DFT results

r²SCAN+rVV10 gives a shorted capacitor of polar (Pca21) Hf0.5Zr0.5O2 (111) between Ru(0001) electrodes (6 cation planes thick, ordered alloy, hcp Ru strained to fit the film, abrupt single-domain model, polarization counted from cubic fluorite, with 1/2 F added for each outermost cation at its top interface, polarized toward the top interface, at the interface that the polarization points toward) (remark: not checked against measurements; the film reconstructed here) a Δz_max of the film's O beyond its outermost cations of 1.00 Å.